We ran SCAN on Sn2SiGeS4Se4 (space group C2) and found that its mean electron effective mass is 0.35 electron masses.

We ran vdW-DF-C09 on the magnesium zinc oxide MgZnO₂ (space group Ima2) (+2.25% uniaxial strain along [010], other dimensions held) and found that its mean electron effective mass is 0.24 electron masses.

We ran GGA-PBE on the magnesium cadmium zinc oxide MgCdZn₂O₄ (space group P3m1) (+2.25% uniaxial strain along [11-20]) and found that its mean electron effective mass is 0.16 electron masses.

We ran r2SCAN+rVV10 on ZrSi2O6 (space group C222) and found that its mean electron effective mass is 0.58 electron masses.

We ran r²SCAN on SnGe₂O₆ (space group C2) (-2.4% biaxial strain in the (001) plane) and found that its mean electron effective mass is 0.39 electron masses.

We ran PBE+D3(BJ) on LiPNF (space group R3m) and found that its mean electron effective mass is 0.58 electron masses.

We ran r²SCAN on HgPb₂TeO₆ (space group Fm3̄m) and found that its mean electron effective mass is 0.27 electron masses.

When GaAl6P7 (space group Cm) is calculated with r²SCAN (remark: doubtful), the mean electron effective mass is 0.33 electron masses.

When cubic perovskite CsCaF₃ (space group Pm3̄m) is calculated with r²SCAN, the mean electron effective mass is 0.45 electron masses.

When GeSi₇C₈ (space group Pm) is calculated with TPSS (remark: doubtful), the mean electron effective mass is 0.31 electron masses.

When cubic LaAlO₃ (space group Pm3̄m) (+3% uniaxial strain along [110]) is calculated with PBE+D3, the mean electron effective mass is 0.54 electron masses.

We ran mBJ on Cs2AgInCl6 double perovskite (space group Fm-3m) (-1% uniaxial strain along [111]) and found that its mean electron effective mass is 0.40 electron masses.

We ran GGA-PBE on SrCaTiSnO₆ (space group I4̄) (-1% biaxial strain in the (100) plane) (remark: doubtful) and found that its mean electron effective mass is 0.73 electron masses.

We ran GGA-PBE on the zinc gallium aluminum oxide Zn₂GaAl₃O₈ (space group Cm) (+0.75% biaxial strain in the (001) plane) and found that its mean electron effective mass is 0.29 electron masses.

When HfSiC₂ (space group P6₃mc) is calculated with GGA-PBEsol, the mean electron effective mass is 0.30 electron masses.

We ran vdW-DF-C09 on a freestanding sheet of WSSe (+1% uniaxial strain along a shortest lattice vector) and found that its mean electron effective mass is 0.36 electron masses.

When BaCO₃ (space group Pnma) is calculated with PBEsol+D3, the mean electron effective mass is 0.55 electron masses.

When the hafnium titanium oxide HfTi₃O₈ (space group C2/m) (+3.6% shear strain between [001] and [010]) is calculated with GGA-PBE (remark: doubtful), the mean electron effective mass is 0.97 electron masses.

When the scandium tantalum oxide ScTaO₄ (space group P4̄m2) is calculated with PW91 (remark: doubtful), the mean electron effective mass is 0.68 electron masses.

When the tantalum niobium oxide TaNbO₅ (space group Cm) (-2.25% biaxial strain in the (001) plane, other dimensions held) is calculated with GLLB-SC, the mean electron effective mass is 1.02 electron masses.

We ran LDA on Bi₂S₂Te (space group I4₁md) and found that its mean electron effective mass is 0.25 electron masses.

When the sodium bismuth selenide NaBiSe₂ (space group R3̄m) is calculated with TASK, the mean electron effective mass is 0.25 electron masses.

We ran GGA-PBEsol on CdZnSeTe (space group P3m1) (+2.25% biaxial strain in the (11-20) plane) and found that its mean electron effective mass is 0.05 electron masses.

When CaSbSe₃ (space group R3̄) is calculated with PBE+D3(BJ), the mean electron effective mass is 0.61 electron masses.

We ran LDA on Ge₂Bi₂S₂Te₃ (space group Cm) and found that its mean electron effective mass is 0.27 electron masses.

When GaB₃N₂As₂ (space group Imm2) is calculated with r2SCAN+D3(BJ), the mean electron effective mass is 0.61 electron masses.

When the indium gallium aluminum oxide InGa₂AlO₆ (space group Cm) (-1.6% biaxial strain in the (001) plane) is calculated with GGA-PBE, the mean electron effective mass is 0.24 electron masses.

We ran GGA-PBEsol on a freestanding sheet of BiScSTe₂ and found that its mean electron effective mass is 0.14 electron masses.

We ran LDA on TlInClBr (space group P4mm) (remark: doubtful) and found that its mean electron effective mass is 0.16 electron masses.

We ran GLLB-SC on the tantalum oxide Ta₂O₅ (space group Cmmm) (+2.4% biaxial strain in the (010) plane) (remark: doubtful) and found that its mean electron effective mass is 0.55 electron masses.

When Zn₂AsI (space group R3m) is calculated with vdW-DF-C09, the mean electron effective mass is 0.10 electron masses.

We ran LDA on MgZn3O4 (space group P3m1) (+2% biaxial strain in the (0001) plane, other dimensions held) and found that its mean electron effective mass is 0.19 electron masses.